First-principles data

[HSE06 ΔSCF on r2SCAN+rVV10 geometries] clean α-Al2O3(0001) slab, surface Al atom (bonded to 3 O, and to I of the adsorbate; 0.5 Å above the adsorbate-free surface's top heavy atom) beside reacted TiI4 (split into I3Ti (on Al and O) and I (on Al)), coverage 0.73 per nm² (remark: its lab check passed, but had no case like this; its calibration, in a metal, may not carry over; other products may be lower): core-level Al 2p3/2 binding energy (from the vacuum level of the adsorbate-free surface, calibrated to one measured line) = 77.69 eV
[PBEsol ΔSCF on r2SCAN+rVV10 geometries] pristine NiAl (110) facet, surface Al atom (bonded to 6 Ni and 3 Al, and to O of the adsorbate; 0.1 Å above the adsorbate-free surface's top heavy atom; one of 3 alike) beside reacted O3 (split into 3 × O (on Al and Ni)), coverage 1.08 per nm² (remark: its lab check passed, but had no case like this; its calibration, in a metal, may not carry over; other products may be lower): core-level Al 2p3/2 binding energy (from the Fermi level, calibrated to one measured line) = 72.73 eV